r2SCAN ΔSCF on HSE06 geometries run on orthorhombic Hf0.5Zr0.5O2(100) on amorphous SiO2, O atom (bonded to 2 Hf at 2.06 to 2.36 Å and 2 Zr at 2.14 to 2.28 Å; 2.4 Å from the defect's centre; 5.4 Å into the orthorhombic Hf0.5Zr0.5O2 from the interface) at an O vacancy (charge +1; spin moment 1 μB; 4.5 Å into the orthorhombic Hf0.5Zr0.5O2 from the interface) in a stack (remark: atoms' shifts narrowly missed their lab check; one small model of the interface; the alloy is an ordered stand-in; the mean of any spin-split line) finished: O 1s CLS referenced to the mean line inside the orthorhombic Hf0.5Zr0.5O2 without the defect = 0.38 eV
r²SCAN run on non-crystalline In-Ga oxide of metal composition In:Ga = 1:5, O atom (bonded to 1 In and 2 Ga; to 1 In and 3 Ga without the defect; 3.29 Å from the defect) at an O vacancy (charge 0; the missing O was bonded to 3 Ga; nearest metals Ga at 1.9 Å, Ga at 2.2 Å, Ga at 2.4 Å, Ga at 2.6 Å and Ga at 3.9 Å) (remark: not checked against measurements; a learned potential made the glass; with the core hole its sign may differ) finished: O 1s binding energy shift without final-state effects, relative to the O average in the defect-free film = -0.30 eV, defect-induced initial-state shift in the O 1s binding energy of the same atom = -0.42 eV